## amorphous SiO2 surface at a coverage of 4.1 Si-CH3 groups per nm², C atom (in a molecule with no bond to the surface; bonded to 2 H and 2 C) of intact adsorbed (3-aminopropyl)triethoxysilane, adsorbate coverage of 0.69 per nm²
r2SCAN+rVV10 results
remark: one small patch, and a learned potential made the glass
shortest bond length C-H: 1.09 Å
longest bond length C-H: 1.10 Å
shortest bond length C-C: 1.53 Å
longest bond length C-C: 1.54 Å
height above the adsorbate-free surface's top heavy atom: -0.9 Å